Formula & Space group & Case & Theory & Remark & Result \\
\hline
m-hafnia & - & Sc at the Hf position adjacent to Lu at the Hf position, charge -1, spin 1/2, about C1 symmetry, nucleus: Sc with 7 O at 2.06 to 2.25 Å, part of the defect, 2.1 Å from the atom with the most spin & PBEsol on HSE06 geometries & transition-metal guests' couplings missed their lab check; this charge is never the stable one & ⁴⁵Sc isotropic hfc constant -10.3 MHz; axial anisotropic part b of the scandium-45 hyperfine tensor (A∥ = a + 2b) 0.30 MHz \\
adsorbate-free Rh(111) & - & surface Rh atom (bonded to 9 Rh, and to C and Ru of the adsorbate; 0.3 Å above the adsorbate-free surface's top heavy atom) beside intact adsorbed RuCp2, coverage = 1.01/nm2 & RPBE ΔSCF on r²SCAN+rVV10 geometries & its lab check passed, but had no case like this; partly dissociated, with a bond stretched by over 18%; at best metastable, as a reacted form is lower & BE(Rh 3d5/2) relative to the Fermi edge with single-line experimental calibration 306.98 eV; Rh 3d5/2 binding energy shift relative to the substrate peak -0.24 eV \\
an antiparallel bilayer of GaSe-type AlS in AbbA CbbC stacking & - & sites lettered from the bottom, anions in capitals & DFT (LDA) & not checked against measurements & energy difference from the AbbA BaaB stacking 5.11 meV per unit cell; d_int (distance between the layers' facing atomic planes) 3.089 Å; interlayer shear mode of rigid layers 18.9 1/cm; rigid-layer LBM frequency 36.5 1/cm \\
zinc-blende gallium arsenide & - & H at an interstitial site adjacent to Be at the Ga position, charge-state-specific ground-state geometry & hybrid DFT (HSE06) & - & lowest principal value of the force dipole tensor at defect charge q = 0 (positive when it dilates the crystal) -1.9 eV; second-largest principal component of the elastic dipole tensor for charge state 0 (positive if the defect expands the lattice) -1.9 eV; highest principal component of the elastic dipole tensor, P_max (charge state 0, positive for expansion of the host) 2.0 eV \\
aqueous cleavage of the Si-Si bond of SiH(OSiH3)2-SiH3 (a cluster model of silicon's native oxide) by HF with H3O⁺ & - & extra explicit H2O: 3, etchant: 1 mol/L, preassociated, mechanism: associative & ωB97M-V/C-PCM//B3LYP-D4 & this method missed its lab check; the change with temperature is unreliable & log10 k (Eyring, per bond, k in s⁻¹, 80 °C, 1 M preassociated etchant) -10.3 \\
C & Fd-3m & vacancy of C next to a vacancy of C, net spin 1 μB at charge -1 and 0 μB at charge -2 & HISS & the spin is unsure; may be a broken-symmetry spin state; this method missed its lab check & (-1/-2) thermodynamic transition level above the valence band edge 3.52 eV; (-1/-2) thermodynamic transition level below the conduction band edge 2.50 eV \\
Si(001)-(2×1) slab with the remaining surface sites passivated by hydrogen & - & band of the antisymmetric Ge-H stretch of GeH2 bonded to two Ge (one mode per cell) at the reacting site after the step Ge2H6(g) → Ge2H5* + H* (at the two atoms of one dimer (bare Ge and bare Ge)), 2.4 nm² supercell & r²SCAN+rVV10 & the product may have lower forms & vibrational frequency in the harmonic approximation 2121 1/cm; fundamental frequency in the Morse oscillator model 2041 1/cm; ω_harm (D in place of H) 1512 1/cm \\
4H-silicon carbide & - & vacancy on the C sublattice adjacent to S at the C position, at two h-type C lattice sites, spin moment 1 μB in the +1 charge state and 0 μB in the 0 charge state & DFT (r2SCAN) & - & mass-weighted structural difference ΔQ = (Σ m_i ΔR_i²)^½ between charge states +1 and 0 1.60 amu^½ Å; largest atomic displacement between the +1 and 0 charge states 0.26 Å \\
a-InZnO (In:Zn = 1:2) & - & O atom (neighbours Zn at 1.99 Å (which has 4 O), In at 2.09 Å (5 O), In at 2.18 Å (6 O)), melt-quench model no. 1, without defects, 1 eV smearing, energy calibration from the experimental ZnO peak position & r²SCAN with half a core hole & such values missed their lab check; a learned potential made the glass & E_onset (O K-edge, σ = 0.25 Mb) 531.05 eV; O K-edge absorption centroid position in the 528–548 eV window 538.25 eV; 1st peak energy in O K-XANES (of 3 peaks) 534.6 eV; energy of the 2nd of 3 maxima in the oxygen K-edge X-ray absorption spectrum 538.7 eV; O K-edge absorption peak energy (3rd of 3 peaks) 546.2 eV \\
hafnon (hafnium silicate) & - & vacancy on the O sublattice adjacent to B at the Si position, charge +2, spin 1/2, about Cs symmetry, nucleus: O with 1 Si at 1.63 Å and 2 Hf at 2.09 to 2.40 Å, 2.57 Å from the atom with the most spin, mean of 2 alike & r²SCAN on HSE06 geometries & in a test radical the isotropic part was over 25% off the all-electron value & isotropic part of the ¹⁷O hyperfine tensor -15.2 MHz; anisotropic ¹⁷O hyperfine coupling constant b (A∥ = a + 2b) -13.8 MHz \\
trigonal divanadium nitride & P-31m, No. 162 & Sb diffusion via vacancies, substitutional on the V site, paired with a V vacancy, chemical potentials limited by the elemental phases or spontaneous vacancy formation, competing compounds neglected & optB86b-vdW on r²SCAN geometries & the same calculation in r2SCAN missed its lab check; diffusion in real samples may be far faster & activation energy of diffusion with equilibrium vacancies, V-rich 4.86 eV; activation energy of diffusion with equilibrium vacancies, N-rich 3.22 eV \\
thermal ALD of RuAl on Al/Ru-terminated RuAl(110) from Ru(acac)3, then Al(CH3CH(CH2)CH3)3 & - & doses: 10 Pa for 2 s then 100 Pa for 10 s, with 5 s purges, acac: acetylacetonate & a mean-field microkinetic model on rev-vdW-DF2 (worse than guessing on published processes) & this model missed its lab check; the precursor already loosens a ligand as it lands; the model has no sink for the precursor's carbon, so any that stays limits growth; no growth of RuAl, with solid C favoured; that may be false, as this functional puts deposition too far uphill; not yet steady & net growth per cycle (GPC) of Al at 400 °C 0.28 atoms/nm²; net growth per cycle (GPC) of Ru at 400 °C 0.00 atoms/nm² \\